{"formula": "unsupported w-GaN(0001) film (P6_3mc, 2 cation layers)", "case": "2×2 cell, adsorbates: OH⁻ (positive face) and H⁺ (negative face), coverage 3 per 35 Å² on each face", "xc": "r²SCAN+rVV10", "remark": "not checked against measurements", "surface stress along the 6.37 Å cell edge (tensile positive) [N/m]": 0.16, "diagonal component of the surface stress tensor perpendicular to the 6.37 Å lattice vector (tension taken as positive) [N/m]": 0.84, "magnitude of the shear component of the surface stress along the 6.37 Å axis [N/m]": 0.81}